GGA-PBE predicts that Ruddlesden-Popper Sr₂ZrO₄ (#139) (+2.4% biaxial strain in the (001) plane, other dimensions held) (remark: doubtful) has a CBM effective mass of 0.57 m_0.

GGA-PBEsol predicts that orthorhombic ordered Sn₀.₅Si₀.₅O₂ (#31) (+1.5% biaxial strain in the (100) plane, other dimensions held) has a min. optical phonon freq. at Γ (imag. as negative) of 121.6 cm^-1, an orientationally averaged electronic relative permittivity εr,∞ of 4.182 and a zero-frequency electronic refractive index (directional average) of 2.045.

MACE-MPA-0 (machine-learned potential) predicts that Au12Sn3Sb (Pmm2) (remark: without LO-TO splitting) has a highest phonon wavenumber at q = 0 (without LO–TO splitting) of 115 cm^-1.

GGA-PBEsol gives rhombohedral CoCuSi₄ (cobalt copper silicide) (#166) (+3% biaxial strain in the (0001) plane) a unit-cell parameter a of 3.969 Å, a lattice parameter c of 18.39 Å, a density ρ of 4.664 g/cm3, an avg. NN distance rNN of 2.332 Å, a min. Si–1NN distance of 2.270 Å and a largest Si–ligand distance in the first coordination shell of 2.811 Å.

In the lab, Te (P3221) shows a shear modulus of 16.7 GPa (polycrystal, 298 K), a Young's modulus of 41 GPa, a C11 of 32.7 GPa (single crystal, 295 K, sound velocity), a C12 of 9.1 GPa (single crystal) and a C13 of 25 GPa (single crystal, 295 K, sound velocity). r²SCAN gives trigonal Te (P3221) a G_VRH of 11.37 GPa, a VRH Young's modulus of 27.70 GPa, an elastic constant C11 of 20.75 GPa, an elastic constant C12 of 5.41 GPa and an elastic constant C13 of 16.90 GPa.

GGA-PBEsol predicts that monoclinic Cd₃HgZnS₅ (cadmium mercury zinc sulfide) (#8) has a min. optical phonon freq. at Γ (imag. as negative) of 28.82 cm^-1.

Tersoff (force field) predicts that orthorhombic ordered Si₀.₃₇₅Ge₀.₆₂₅ (#25) (+0.75% biaxial strain in the (100) plane) has an average volume per atom of 21.8 Å³/atom.

PBE0 gives rhombohedral Cd₂PI (#160) a theoretical lowest direct bandgap of 1.466 eV.